Calculated properties

| formula | space group | system | method | remark | result |
|---|---|---|---|---|---|
| the gas-phase dissociative electron attachment e⁻ + Ni(OAc) → Ni⁻ + OAc | - | - | B2GP-PLYP-D3(BJ)//ωB97X-D3(BJ) | not checked against measurements | thermochemical threshold energy at 0 K 2.97 eV |
| clean Al(111) surface after uptake of 3.6 F atoms/nm² | - | reaction 1/2 F2(g) → F(surface), 0.83 nm² surface cell | r2SCAN+rVV10 | this method missed its lab check; a rebuilt layer, which a real surface needn't reach | mean reaction energy (from zero up to this coverage) -4.39 eV; mean reaction energy (from 1.2 per nm² up to this coverage) -4.48 eV |
| quartz (SiO2) | P3_221, trigonal | (H(i)–Mg(Si)) defect complex, charge 0, spin 1/2, about C1 symmetry, nucleus: O with 2 Si at 1.61 to 1.62 Å, 5.06 Å from the atom with the most spin | r2SCAN on HSE06 geometries | - | quadrupole coupling eQVzz/h of ¹⁷O -4.84 MHz; net spin on the atom (in its Voronoi cell) 0.045 electrons |
| cubic-derived (Fm-3m) ZrO2 (110) film with 8 layers of metal ions and vacuum on both sides | - | clean surface | LDA on r2SCAN+rVV10 geometries | not checked against measurements; the film left that phase as it relaxed, and what it became depends on the search | excess energy per surface area (mean of both faces, relative to the crystal) 1.473 J/m²; energy relative to the bulk monoclinic (P21/c) phase 514.3 meV per cation; magnitude of the difference between its faces' vacuum levels 0.00 eV |
| coherent, periodic (111) multilayer of perovskite-phase SrTiO3 and CaHfO3 | - | 3 and 1 cation planes in turn, stress-free, space group R3, pseudocubic axes a ≤ b ≤ c, single domain at 0 K and fixed strain | LDA | the same calculation in r2SCAN+rVV10 missed its lab check; the cell is polar, so this may be a frozen ferroelectric's response; omits the quantum motion that keeps real SrTiO3 non-polar | mean static permittivity 62.3; static permittivity normal to the layers 62.1; static permittivity along a 61.9; static permittivity along b 62.2; static permittivity along c 62.7 |
| hexagonal ReB2 | - | - | r2SCAN + SOC | not checked against measurements | product ρλ of resistivity and mean free path (constant mean free path, along a) 17.7 ×10⁻¹⁶ Ω m²; product ρλ of resistivity and mean free path (constant mean free path, along c) 6.34 ×10⁻¹⁶ Ω m²; product ρλ of resistivity and mean free path (constant mean free path, averaged over directions) 11.1 ×10⁻¹⁶ Ω m² |
| O interstitial in 1:2:1 (In:Ga:Zn) amorphous In-Ga-Zn oxide | - | peroxo site, q = 0 geometry: d(O–Ga) = 1.89 Å, d(O–Zn) = 2.09 Å, d(O′–Zn) = 2.03 Å, d(O′–In) = 2.16 Å | HSE06 (relaxed in HSE06) | a learned potential made the glass; not checked against measurements, and a related check on crystals missed; one site in one model; a lower form of another sort isn't counted | effective correlation energy U -1.67 eV |
| a-InGaZnO4 at a low density of 5.53 g/cm³ | - | Zn atom (bonded to 4 O at 1.91 to 2.06 Å), no defects, quench #4 | LAK on r2SCAN geometries | such values missed their lab check; a learned potential made the glass | quadrupole coupling C_Q of ⁶⁷Zn -9.3 MHz |
| dissociative ionization of gaseous SbHCl2 into SbHCl + Cl⁺ + 2 e⁻ by electron impact | - | - | r2SCAN-D4//ωB97X-D3(BJ) | not checked against measurements | thermochemical threshold energy at 0 K 16.33 eV |
| trigonal Te | P3121 | P on Te's site | DD-RSH-CAM | this method missed its lab check | highest stable charge 0.00 e; lowest stable charge -1 e |
| the gas-phase reaction Si(CH3)3(NHSi(CH3)3) + cyclo[OSiH2OSiH2] → Si(CH3)3(NHSiH2OSiH2OSi(CH3)3) | - | second reactant: a molecular model of a siloxane ring of two Si; surface modeled: silica | ωB97X-D3(BJ) | - | Si-N distance (reacting bond in the first reactant) 1.73 Å; Si-N Mayer bond order (reacting bond in the first reactant) 1.08; Hirshfeld charge on the Si at the reaction site in the first reactant 0.42 e; Si-O distance (reacting bond in the second reactant) 1.68 Å; Si-O Mayer bond order (reacting bond in the second reactant) 1.06; Hirshfeld charge on the Si at the reaction site in the second reactant 0.5 e |
| polar dissociation of an isolated AlF2(NH2) molecule to AlF(NH2)⁺ and F⁻ by electron impact | - | - | CCSD(T)//ωB97X-D3(BJ) | not checked against measurements | thermochemical threshold energy at 0 K 11.07 eV |
| Ge + In system (two neutral atoms in free space) | - | lowest-energy electronic state found | scalar-relativistic r2SCAN | - | energy of the next electron configuration found above the lowest (0.35 Å apart) 0.77 eV; energy of the next electron configuration found above the lowest (1 Å apart) 0.28 eV; energy of the next electron configuration found above the lowest (1.1 Å apart) 0.39 eV; energy of the next electron configuration found above the lowest (1.2 Å apart) 0.86 eV; energy of the next electron configuration found above the lowest (1.8 Å apart) 0.65 eV; energy of the next electron configuration found above the lowest (2 Å apart) 0.03 eV |
| amorphous Si3N4 surface with 4.3 NH2 nm⁻² and 4.3 NH nm⁻² | - | Mo(CO)6 adsorbed on a full inhibitor layer of butanal (bound by butanal → C4H8O*; 0.9 per nm²), 1.16 nm² supercell | transition-state theory on rev-vdW-DF2//r2SCAN+rVV10 | not checked against measurements; one patch of a glass that a learned potential made; the slab has a lower form; with estimated vibrations | log10 of the rate constant of molecular desorption in s⁻¹ (150 °C) 12.3 |
| gas-phase dissociative ionization e⁻ + Cu(PMe3) → Cu + PMe3⁺ + 2 e⁻ | - | - | B2GP-PLYP-D3(BJ)//ωB97X-D3(BJ) | not checked against measurements | thermochemical threshold energy at 0 K 8.58 eV |
| thermally activated (plasma-free) ALD of NiSi2 on NiSi2(111) with Si termination, exposures in the order Ni(CH2CHCH2)2, SiHCl3, H2 | - | doses: 10 Pa for 2 s then 100 Pa for 10 s then 100 Pa for 10 s, with 5 s purges | a mean-field microkinetic model on r2SCAN+rVV10//rev-vdW-DF2 (worse than guessing on published processes) | this model missed its lab check; growth from the precursor alone may be false; the model has no sink for the precursor's carbon, so any that stays limits growth; saturation is unsure, as dense layers rebuild the surface; no growth of NiSi2, with solid C favoured; that may be false, as this functional puts deposition too far uphill | net Ni growth per cycle (100 °C) 0.00 atoms/nm²; net Si growth per cycle (100 °C) 0.00 atoms/nm² |
| post-reaction complex of the abstraction MoO2Cl2 + SiH3 → MoO2Cl + SiH3Cl in the gas phase | - | spin-1/2 state | ωB97X-D3(BJ) | - | Mo-Cl distance (bond that the reaction breaks) 2.50 Å; Mo-Cl Mayer bond order (bond that the reaction breaks) 0.44; Si-Cl distance (bond that the reaction forms) 2.14 Å; Si-Cl Mayer bond order (bond that the reaction forms) 0.85 |
| monoclinic Hf0.5Zr0.5O2, space group P21/c, doped with beryllium (3.12% of cation sites) and containing 1.56% compensating oxygen vacancies | - | in-plane lattice fixed to the polar phase's (001) plane at -2% biaxial strain, most stable orientation of this phase, one Zr16Hf15BeO63 special quasirandom structure | r2SCAN+rVV10 | not checked against measurements | shortest edge of the pseudocubic cell 4.937 Å; middle edge of the pseudocubic cell 5.139 Å; longest edge of the pseudocubic cell 5.337 Å |
| the gas-phase reaction SiCl3N(C(CH3)(NCH(CH3)2))(CH(CH3)2) → SiCl3N(C(CH3)(NCH(CH3)2))(CHCH3) + CH3 | - | - | ωB97M-V//PBE0-D3(BJ) | not checked against measurements | reaction enthalpy at 298 K 323.8 kJ/mol |
| zinc-blende InP | F-43m | interstitial H, charge -1, no free-carrier scattering | HSE06 (partly with r2SCAN force constants) + T-matrix and Boltzmann transport | the same calculation in r2SCAN missed its lab check on dopants that give free carriers; the defect's scattering is probably a little low; rough, as an atom is too loosely held to be harmonic; rough, as it relaxed to another structure than r2SCAN's; that move may be an artifact of one k-point | lattice thermal conductivity at 300 K (1e17 defects/cm³) 71.1 W/(m K); lattice thermal conductivity at 300 K (1e18 defects/cm³) 66.8 W/(m K); lattice thermal conductivity at 300 K (1e19 defects/cm³) 48.3 W/(m K); lattice thermal conductivity at 300 K (1e20 defects/cm³) 20.8 W/(m K); lattice thermal conductivity at 300 K (1e21 defects/cm³) 5.08 W/(m K) |
| tetragonal (P42/nmc) Hf0.5Zr0.5O2 | - | clamped to the polar phase's (001) plane at -3% biaxial strain, in its own lowest orientation, one quasi-random Hf16Zr16O64 cell | HSE06 on r2SCAN+rVV10 geometries | not checked against measurements | calculated band gap 5.92 eV |
| defect complex of an oxygen vacancy and an added nitrogen atom near the a-Al2O3/a-SiO2 heterointerface | - | 0.6 Å from interface 1 on the amorphous Al2O3 side | r2SCAN | one site in one model; an unsure charge correction; not checked against measurements | binding energy (positive if bound) relative to a free N atom (charge +1 before and after) 4.31 eV |
| cyclo[CH(O)CHCHCHCHCH](ads) on Rh(211) | - | - | rev-vdW-DF2 | - | shortest bond from adsorbate O to surface Rh 1.95 Å; shortest bond from adsorbate C to surface Rh 2.13 Å; O-C bond length within the adsorbate 1.42 Å; longest C-C bond length within the adsorbate 1.52 Å |
| antipolar Pbca-ZrO2 with 12.5% of the host cations replaced by silicon | - | 0 GPa, Zr28Si4O64 quasirandom supercell, single configuration | PBEsol | not checked against measurements; the monoclinic phase is strongly distorted; a more distorted form of the stress-free monoclinic phase is lower | energy relative to the monoclinic phase 80.9 meV per formula unit |